First-principles data

Formula	Symmetry	System	Theory	Remark	Result
Sn-substituted anatase TiO2 (1 Sn on Ti sites per 8 formula units)	-	(001) film at +2% biaxial strain, space group P2, the ideal anatase cell's axes a ≤ b, single domain at 0 K and fixed strain	PBEsol	the same calculation in r2SCAN+rVV10 missed its lab check; functionals disagree on whether it's polar; the cell is polar, so this may be a frozen ferroelectric's response	avg. static dielectric constant κ 91.0; out-of-plane ε(0) 29.5; static dielectric constant ε0 in the a direction 122; εb(0) 122; c-axis static κ 29.6
a 3-layer stack of WS2 in AbA CaC AbA stacking	-	sites lettered from the bottom, anions in capitals, doped by two symmetric gates, carriers at 300 K, atoms held fixed, steps are vacuum above minus below, each extrapolated to the plane midway between the outermost atoms	r2SCAN+rVV10	this method missed its lab check	potential step at a p-type carrier density of 3×10¹³ cm⁻² 0.0 mV; potential step at a p-type carrier density of 1×10¹³ cm⁻² 0.0 mV; potential step at a p-type carrier density of 0.3×10¹³ cm⁻² 0.0 mV; electrostatic potential jump in the absence of free carriers 0.0 mV; potential step at an electron density of 0.3×10¹³ cm⁻² 0.0 mV; potential step at an electron density of 1×10¹³ cm⁻² 0.0 mV
hydroxylated monoclinic HfO2(-111), with 2.3 terminal OH and 2.3 bridging OH per nm²	-	C atom (bonded to 3 H and Hf) of intact adsorbed Hf(MeCp)2Me(OMe), coverage 0.76 per nm²	r2SCAN ΔSCF on r2SCAN+rVV10 geometries	not checked against measurements	core-level C 1s binding-energy shift (relative to C bonded to 3 H and Hf in gaseous Hf(MeCp)2Me(OMe)) -0.53 eV; initial-state part of the C 1s shift (relative to C bonded to 3 H and Hf in gaseous Hf(MeCp)2Me(OMe)) 0.50 eV; final-state (screening) part of the C 1s shift (relative to C bonded to 3 H and Hf in gaseous Hf(MeCp)2Me(OMe)) -1.03 eV
gas-phase dissociation RhCp(CO)(PF3) → Rh(CO)(PF3) + Cp	-	-	ωB97M-V//ωB97X-D3(BJ)	not checked against measurements	BDE(0 K) 3.78 eV
decomposition of surface-bound CH3NCH to surface-bound CH3N and CH on aluminum-terminated Al3Ta(110)	-	-	RPBE//rev-vdW-DF2	-	transition-state energy relative to the adsorbed reactant 1.26 eV
elementary step Mo(NH)Br3* → Mo(NH)Br2* + Br* on β-Mo2N(001) (Mo/N termination)	-	-	harmonic transition-state theory on RPBE//rev-vdW-DF2	the program warned about an electronic state	200 °C forward rate constant, log10(k/s⁻¹) 10.0; 300 °C forward rate constant, log10(k/s⁻¹) 10.5; 400 °C forward rate constant, log10(k/s⁻¹) 10.8; log10 kb (s⁻¹ per site, unit coverages) at 300 °C 11.7
clean W(110) single-crystal surface	-	ordered monolayer of the phosphonic acid C11H25O4P (R-PO(OH)2 → RPO3H* + ½ H2, R = 11-hydroxyundecyl)	BEEF-vdW on rev-vdW-DF2 geometries	not checked against measurements; a small difference, which magnifies errors	ΔE per added molecule (3.54 → 4.04 molecules/nm², ΔE < 0 favorable) -2.6 eV; ΔE per added molecule (4.04 → 4.72 molecules/nm², ΔE < 0 favorable) -3.5 eV
IGZO	#10	Os_Ga, ordered cations, spin moment of 2 μB in the +3 charge state and 1 μB in the +2 charge state	DD-r2SCAN	-	triple donor level (3+/2+) above Ev 1.58 eV; triple donor level (3+/2+) below Ec 2.50 eV
H-covered 4H-SiC(0001) with bilayer steps	-	reaction SiCl2(g) + H* → SiHCl2* (insertion in a surface bond) at a surface C atom at a step's edge, 2.62 nm² cell	HSE06-D3(BJ)//r2SCAN+rVV10	not checked against measurements	surface reaction barrier from the adsorbed reactant, E_act 2.19 eV; ETS relative to separated reactants 1.55 eV; activation energy for the back reaction 3.08 eV; overall energy barrier (largest rise from any state to a later one) 2.19 eV
dissociative electron attachment to gas-phase ScI2 yielding ScI⁻ + I	-	-	B2GP-PLYP-D3(BJ)//ωB97X-D3(BJ)	not checked against measurements	reaction threshold energy from thermochemistry at 0 K 2.43 eV
amorphous Ga2O3	-	Ga atom (bonded to 5 O at 1.91 to 1.93 Å), defect-free, quenched sample 2	r2SCAN with semicore states	such values missed their lab check; a learned potential made the glass	NQCC C_Q for Ga-71 16.6 MHz
In_4 on clean tetragonal W2N(001) (β-Mo2N structure)	-	lowest total energy among the structures sampled, no cluster-surface reaction	PBEsol	the same calculation in r2SCAN+rVV10 missed its lab check; the surface is metastable, as it has a lower form	island binding energy per atom with respect to well-separated adatoms (> 0 if bound) -0.02 eV; detachment energy of one atom to an isolated adatom 0.03 eV; mean adsorption energy per atom relative to free atoms (positive = exothermic) 3.49 eV; fragmentation energy into adsorbed clusters of 2 and 2 atoms 0.60 eV
isolated Mo⁰–Tl⁰ atom pair	-	lowest of the calculated electronic states	scalar-relativistic r2SCAN	-	energy of the second-lowest electron configuration found relative to the lowest at r = 0.4 Å 0.84 eV; energy of the second-lowest electron configuration found relative to the lowest at r = 0.5 Å 0.19 eV; energy of the second-lowest electron configuration found relative to the lowest at r = 0.6 Å 0.51 eV; energy of the second-lowest electron configuration found relative to the lowest at r = 0.7 Å 0.53 eV; energy of the second-lowest electron configuration found relative to the lowest at r = 0.8 Å 0.46 eV; energy of the second-lowest electron configuration found relative to the lowest at r = 0.9 Å 0.45 eV
SiH2Cl2* on Ni/Si-terminated NiSi(111)	-	-	rev-vdW-DF2	-	d(Cl–Si) in the adsorbate 2.06 angstrom; d(Si–H) in the adsorbate 1.48 angstrom
process e⁻ + Zr(SH) → Zr⁻ + SH (DEA, gas phase)	-	-	PBE0-D3(BJ)//ωB97X-D3(BJ)	not checked against measurements; a ground state's spin is unsure; an atom's spin-orbit lowering may be too small; the neutral has a lower form	reaction threshold energy from thermochemistry at 0 K 3.25 eV
Si(100)-(2×1), with one F on each dimer atom	-	O atom (bonded to Mo) of intact adsorbed MoO2Cl2, coverage 0.85 per nm²	r2SCAN ΔSCF on r2SCAN+rVV10 geometries	not checked against measurements; a bond of the surface opens	O 1s binding-energy shift excluding final-state relaxation, relative to O bound to Mo in gaseous MoO2Cl2 0.80 eV
reaction MoH2* + H* → MoH* + H2* on Si-terminated Mo3Si(110)	-	-	harmonic transition-state theory on RPBE//rev-vdW-DF2	-	log₁₀(k1/s⁻¹), forward step, per site with θ = 1 for each adsorbed reactant, T = 200 °C 11.4; log₁₀(k1/s⁻¹), forward step, per site with θ = 1 for each adsorbed reactant, T = 300 °C 11.8; log₁₀(k1/s⁻¹), forward step, per site with θ = 1 for each adsorbed reactant, T = 400 °C 12.1; log10 kb (s⁻¹ per site, unit coverages) at 300 °C 11.4
surface species SiCl3N(C(CH3)(NCH3))(CH3) on mixed-terminated (Co/Si) CoSi(100)	-	-	RPBE//rev-vdW-DF2	the same calculation in rev-vdW-DF2 missed its lab check; a lower, chelated state may have been missed	Ead (negative = bound) 0.61 eV; formation energy, gas references CH4, NH3, SiH4, HCl and H2 3.55 eV
Rh	Fm-3m	in tension along [100], other stresses relaxed	r2SCAN	run without spin, though a magnetic state lies lower at the highest stress	true tensile stress at 1% strain 3.27 GPa; true tensile stress at 2.5% strain 7.99 GPa; true tensile stress at 5% strain 15.2 GPa; true tensile stress at 7.5% strain 21.5 GPa; true tensile stress at 10% strain 26.7 GPa
F in place of one Ru atom 4.2 Å below the Ru(0001) surface	-	-	RPBE on rescaled rev-vdW-DF2 geometries	the same calculation in rev-vdW-DF2 missed its lab check on pure metals	ΔE for host + HF(g) → host with F replacing one Ru + ½ H2(g) + Ru(s) 4.59 eV
LaPdCd2	Cmcm	r2SCAN structure, axes a < c < b	PBEsol	-	ballistic-limit conductance per cross-sectional area, current crossing the (001) plane 0.323 ×10¹⁵ S/m²; ballistic-limit conductance per cross-sectional area, current crossing the (100) plane 0.450 ×10¹⁵ S/m²; ballistic-limit conductance per cross-sectional area, current crossing the (010) plane 0.232 ×10¹⁵ S/m²; ballistic-limit conductance per cross-sectional area, current crossing the (110) plane 0.429 ×10¹⁵ S/m²; ballistic-limit conductance per cross-sectional area, current crossing the (101) plane 0.429 ×10¹⁵ S/m²; ballistic-limit conductance per cross-sectional area, current crossing the (011) plane 0.302 ×10¹⁵ S/m²
gaseous MoOCl(OMe)	-	name: chloro(methoxo)oxomolybdenum	ωB97M-V without VV10//ωB97X-D3(BJ)	not checked against measurements	mean electronic polarisability at zero frequency 11.2 Å3
amorphous oxide of Ga and Zn in the atomic ratio 1:2	-	O atom (bonded to 1 Ga and 2 Zn; to 1 Ga and 3 Zn without the defect; 2.98 Å from the defect) at interstitial H (charge -1; as a hydroxyl; nearest metals Ga at 2.3 Å, Zn at 2.4 Å, Ga at 2.7 Å, Ga at 2.8 Å and Zn at 2.9 Å)	HSE06 on r2SCAN geometries	such values missed their lab check; a learned potential made the glass; metals trap two of the electrons, and in HSE06 such forms are almost never as stable as charge +1	¹⁷O NMR quadrupolar coupling parameter C_Q 5.16 MHz
w-AlN:Lu with Lu at 33.3% of cation sites	-	ε = -1% (biaxial), (0001) film, Al32Lu16N48 SQS supercell, collective wurtzite-to-wurtzite inversion via the layered-hexagonal geometry	r2SCAN+rVV10	-	volume per cation at the transition state 22.21 Å3; axial ratio c/a at the transition state 1.456; computed band-gap energy (at the transition state) 1.91 eV
organosilicate glass (SiCOH) with one methyl group to each Si (modelled as Si22C22O33H66)	-	reaction Si-O + H2O → Si-OH + H-O of one molecule with one Si-O bond, at one 1.63 Å bond picked as typical, with the attacked Si bonded to 3 O and 1 C, and the leaving O to 2 Si at an angle of 130° to the bond, at the transition state	r2SCAN+rVV10	the glass is a bond-switching model	Bader charge on Si at the site of attack 3.17 e; leaving O Bader charge -1.56 e; QTAIM charge of the molecule's O atom -1.42 e; partial charge (Bader) on the transferred H 0.66 e
NbBe12	#139	r2SCAN-relaxed structure	r2SCAN + SOC + Boltzmann transport with a constant mean free path	the same calculation in r2SCAN missed its lab check	Hall carrier density at 295 K from the absolute value of the average Hall coefficient 1.37 ×10²² cm⁻³; Hall mobility at 295 K normalized to a 1 nm mean free path 2.84 cm²/(V s)
α-cristobalite SiO2(101) surface with a single-silanol density of 4.9 nm⁻²	-	reaction O-InMe2* + O3 → O-InMe(CH2-OOOH)* (oxidant's insertion; following O-H* + InMe3 → O-InMe2* + CH4; the grafted In is bonded to one O and one OH of the surface), surface supercell of 1.63 nm²	transition-state theory on HSE06-D3(BJ)//r2SCAN+rVV10	not checked against measurements; an electron probably moves on adsorption; one determinant describes ozone poorly; the surface has already gained unpaired spins	log10 of the surface reaction rate constant in s⁻¹, starting from the adsorbed state, at 100 °C 1.5; log10 of the surface reaction rate constant in s⁻¹, starting from the adsorbed state, at 200 °C 3.9; log10 of the surface reaction rate constant in s⁻¹, starting from the adsorbed state, at 300 °C 5.5; log10 of the surface reaction rate constant in s⁻¹, starting from the adsorbed state, at 400 °C 6.6
amorphous mixed oxide of indium, gallium and zinc in the atomic proportions 3:2:1	-	O atom (bonded to 3 In; 2.83 Å from the defect) at an O vacancy holding one H (charge +1; as H on metal; the missing O was bonded to 3 In and 1 Ga; nearest metals In at 1.9 Å, In at 2.2 Å, In at 2.6 Å, Ga at 2.7 Å and In at 3.8 Å)	LAK on r2SCAN geometries	such values missed their lab check; a learned potential made the glass	¹⁷O NMR quadrupolar coupling parameter C_Q 5.43 MHz
gallium nitride	-	Sc_Ga, best-case growth conditions for incorporation, μ_Sc = -3.06 eV and μ_Ga = 0 eV with the elemental standard states as zero	r2SCAN with HSE06 band edges	not checked against measurements	ΔEf(q = 0) with the Fermi energy at the VBM 1.09 eV; E_form (EF at midgap) 1.09 eV
reaction Co(CH2CHCH2)(CO)3(g) + AlH(CH3)2(g) → CoAl(s) + 5/2 C2H2(g) + 3 CO(g) + 7/2 H2(g)	-	-	ωB97M(2) with measured sublimation enthalpies and rev-vdW-DF2's formation energy of the solid	the same calculation in ωB97M-V missed its lab check	enthalpy of reaction at 298 K 8.10 eV
w-AlN:Ga with Ga at 50% of cation sites	-	zero external stress, random alloy modelled by one Al24Ga24N48 SQS	HSE06	-	piezoelectrically stiffened longitudinal sound velocity along the c axis 9.33 km s⁻¹
amorphous SiBCN with 8% H (modelled as Si28B24N54C8H10)	-	reaction B-C + NH3 → B-NH2 + H-C of one molecule with one B-C bond, at one 1.64 Å bond picked for a low transition state and for a low product, with the attacked B bonded to 1 N and 2 C, and the leaving C to 2 B and 2 Si at angles of 91°, 117° and 121° to the bond, at the transition state	r2SCAN+rVV10	the glass is a bond-switching model	imaginary frequency (rest of the glass fixed) 1004 cm^-1; B···C separation of the attacked centre and the leaving atom 2.79 angstrom; distance between the attacked B and the N of the molecule 1.48 angstrom; N–H distance (N from the molecule, H the transferred atom) 1.21 angstrom; interatomic distance between the departing C and the migrating H 1.71 angstrom